DFT (PBE) gives a neutral Si vacancy (site 1 of 8) in TiPtSi2 (Pm) (32-atom cell) a D(E) averaged from about 0.4 eV below to about 0.4 eV above E_F of 0.641 states/eV per atom.
r2SCAN meta-GGA predicts that a Sn atom occupying a Bi lattice site (3-fold site) in froodite (Bi2Pd) (4.17% Sn) has a D(E) averaged from about 0.4 eV below to about 0.4 eV above E_F of 0.409 states/eV per atom.
DFT (PBEsol) predicts that AuIn4 (I4/mmm, No. 139) has a D(E) averaged from about 0.4 eV below to about 0.4 eV above E_F of 0.404 states/eV per atom.
DFT (PBEsol) predicts that Bi at a substitutional site in β-tin Si (I4_1/amd, No. 141) (1 in 32) has a D(E) averaged from about 0.4 eV below to about 0.4 eV above E_F of 0.353 states/eV per atom.
DFT (PBEsol) predicts that Ca2Ni5Zn5 (P-3m1, No. 164) has a D(E) averaged from about 0.4 eV below to about 0.4 eV above E_F of 0.609 states/eV per atom.
DFT (PBE) gives Sr2TiRuO6 (P4/mmm) a D(E) averaged from about 0.4 eV below to about 0.4 eV above E_F of 0.333 states/eV per atom, a spin polarization ratio near the Fermi energy of 6.87 % and a maximum site-projected spin moment of 0.483 μ_B.
DFT (PBEsol) predicts that Nb3MoN4 (Pmm2) has a D(E) averaged from about 0.4 eV below to about 0.4 eV above E_F of 0.249 states/eV per atom.
r2SCAN meta-GGA gives ordered Hf0.8Zr0.2N (I4/m, No. 87) a D(E) averaged from about 0.4 eV below to about 0.4 eV above E_F of 0.290 states/eV per atom.
DFT (PBE) gives a neutral vacancy on the Ti sublattice in Ti2GaAs3 (P-6m2, No. 187) (24-atom cell) a D(E) averaged from about 0.4 eV below to about 0.4 eV above E_F of 0.515 states/eV per atom.
DFT (PBEsol) predicts that a P atom occupying a C lattice site in TaNbC (P3m1, No. 156) (1 in 9) has a D(E) averaged from about 0.4 eV below to about 0.4 eV above E_F of 0.409 states/eV per atom.
PW91 predicts that a (0 1 0)-oriented surface of CoAs (Pnma, No. 62) (6.9 Å film) has a D(E) averaged from about 0.4 eV below to about 0.4 eV above E_F of 0.842 states/eV per atom.
r2SCAN meta-GGA gives a neutral vacancy on the C sublattice (next to 6 Ta) in ZrTa2C3 (P-3m1, No. 164) (24-atom cell) a D(E) averaged from about 0.4 eV below to about 0.4 eV above E_F of 0.281 states/eV per atom.
r2SCAN meta-GGA predicts that a Ta atom occupying a W lattice site in MoW2N3 (R32, No. 155) (25% Ta) has a D(E) averaged from about 0.4 eV below to about 0.4 eV above E_F of 0.491 states/eV per atom.
DFT-LDA gives YB6 (Pm-3m, No. 221) a D(E) averaged from about 0.4 eV below to about 0.4 eV above E_F of 0.124 states/eV per atom.
PBE+D3(BJ) predicts that a P atom occupying a S lattice site (next to 3 Ta) in ordered Ta0.5Nb0.5S2 (P-6m2, No. 187) (1 in 16) (remark: doubtful) has a D(E) averaged from about 0.4 eV below to about 0.4 eV above E_F of 0.645 states/eV per atom.
rev-vdW-DF2 gives a neutral S vacancy in orthorhombic PdS2 (Pbca) (24-atom cell) a D(E) averaged from about 0.4 eV below to about 0.4 eV above E_F of 0.268 states/eV per atom.